Bi2Cu2ScO4S2 in I4/mmm was studied in r²SCAN+rVV10, where its Bi 6s partial density of states at the Fermi level per eV per Bi atom equals 0.027, its Bi 6p partial density of states at the Fermi level per eV per Bi atom equals 0.018, its Cu 3d partial density of states at the Fermi level per eV per Cu atom equals 0.48, its Sc 3d partial density of states at the Fermi level per eV per Sc atom equals 0.007, its O 2p partial density of states at the Fermi level per eV per O atom equals 0.025 and its S 3p partial density of states at the Fermi level per eV per S atom equals 0.62. Within DFT-r2SCAN, InGaRhS4 in Imma is found to have an In 5s partial density of states at the Fermi level per eV per In atom of 0.004, an In 5p partial density of states at the Fermi level per eV per In atom of 0.033, a Ga 4s partial density of states at the Fermi level per eV per Ga atom of 0.22, a Ga 4p partial density of states at the Fermi level per eV per Ga atom of 0.13, a Rh 4d partial density of states at the Fermi level per eV per Rh atom of 0.68 and a S 3p partial density of states at the Fermi level per eV per S atom of 0.14. LaCo6As4 in P-6m2 was studied in DFT-r2SCAN, where its La 5d partial density of states at the Fermi level per eV per La atom equals 0.18, its La 4f partial density of states at the Fermi level per eV per La atom equals 0.068, its Co 3d partial density of states at the Fermi level per eV per Co atom equals 0.73, its As 4s partial density of states at the Fermi level per eV per As atom equals 0.035 and its As 4p partial density of states at the Fermi level per eV per As atom equals 0.22. Ta7Fe3B8 in P6/mmm was studied in DFT-r2SCAN, where its Ta 5d partial density of states at the Fermi level per eV per Ta atom equals 0.29, its Fe 3d partial density of states at the Fermi level per eV per Fe atom equals 0.46 and its B 2p partial density of states at the Fermi level per eV per B atom equals 0.073. Y3RuIn3Si2 in P-62m was studied in DFT-r2SCAN, where its Y 4d partial density of states at the Fermi level per eV per Y atom equals 0.49, its Ru 4d partial density of states at the Fermi level per eV per Ru atom equals 0.41, its In 5s partial density of states at the Fermi level per eV per In atom equals 0.025, its In 5p partial density of states at the Fermi level per eV per In atom equals 0.18 and its Si 3p partial density of states at the Fermi level per eV per Si atom equals 0.12. Y12Ni5In in Immm was studied in DFT-r2SCAN, where its Y 4d partial density of states at the Fermi level per eV per Y atom equals 0.94, its Ni 3d partial density of states at the Fermi level per eV per Ni atom equals 0.37, its In 5s partial density of states at the Fermi level per eV per In atom equals 0.013 and its In 5p partial density of states at the Fermi level per eV per In atom equals 0.55. Within DFT-r2SCAN, ZrFeRu2C in P4/mmm is found to have a Zr 4d partial density of states at the Fermi level per eV per Zr atom of 0.10, a Fe 3d partial density of states at the Fermi level per eV per Fe atom of 0.32, a Ru 4d partial density of states at the Fermi level per eV per Ru atom of 0.30 and a C 2p partial density of states at the Fermi level per eV per C atom of 0.053. Within DFT-r2SCAN, Ti3InN in Cmmm is found to have a Ti 3d partial density of states at the Fermi level per eV per Ti atom of 0.96, an In 5s partial density of states at the Fermi level per eV per In atom of 0.022, an In 5p partial density of states at the Fermi level per eV per In atom of 0.21 and a N 2p partial density of states at the Fermi level per eV per N atom of 0.040. Within r²SCAN+rVV10, PaHCl in R-3m is found to have a Pa 6d partial density of states at the Fermi level per eV per Pa atom of 0.31, a Pa 5f partial density of states at the Fermi level per eV per Pa atom of 1.47, a H 1s partial density of states at the Fermi level per eV per H atom of 0.010 and a Cl 3p partial density of states at the Fermi level per eV per Cl atom of 0.029. CaPdAu2 in P4/mmm was studied in DFT-r2SCAN, where its Ca 3d partial density of states at the Fermi level per eV per Ca atom equals 0.12, its Pd 4d partial density of states at the Fermi level per eV per Pd atom equals 0.14 and its Au 5d partial density of states at the Fermi level per eV per Au atom equals 0.054. Within DFT-r2SCAN, Pd4Au3Zn2 in C2/m is found to have a Pd 4d partial density of states at the Fermi level per eV per Pd atom of 0.22, an Au 5d partial density of states at the Fermi level per eV per Au atom of 0.085 and a Zn 3d partial density of states at the Fermi level per eV per Zn atom of 0.006. Within DFT-r2SCAN, Ti4RhC2S in P-6m2 is found to have a Ti 3d partial density of states at the Fermi level per eV per Ti atom of 0.36, a Rh 4d partial density of states at the Fermi level per eV per Rh atom of 0.40, a C 2p partial density of states at the Fermi level per eV per C atom of 0.035 and a S 3p partial density of states at the Fermi level per eV per S atom of 0.023. Within DFT-r2SCAN, Sc3Ir in Immm is found to have a Sc 3d partial density of states at the Fermi level per eV per Sc atom of 0.82 and an Ir 5d partial density of states at the Fermi level per eV per Ir atom of 0.28. Within DFT-r2SCAN, Ti5Rh6In in P2/m is found to have a Ti 3d partial density of states at the Fermi level per eV per Ti atom of 0.65, a Rh 4d partial density of states at the Fermi level per eV per Rh atom of 0.29, an In 5s partial density of states at the Fermi level per eV per In atom of 0.024 and an In 5p partial density of states at the Fermi level per eV per In atom of 0.23. Within DFT-r2SCAN, V5Ge3 in I4/mcm is found to have a V 3d partial density of states at the Fermi level per eV per V atom of 0.49, a Ge 4s partial density of states at the Fermi level per eV per Ge atom of 0.004 and a Ge 4p partial density of states at the Fermi level per eV per Ge atom of 0.044. Within DFT-r2SCAN, ZrCo6Si4 in P-6m2 is found to have a Zr 4d partial density of states at the Fermi level per eV per Zr atom of 0.45, a Co 3d partial density of states at the Fermi level per eV per Co atom of 0.59 and a Si 3p partial density of states at the Fermi level per eV per Si atom of 0.14.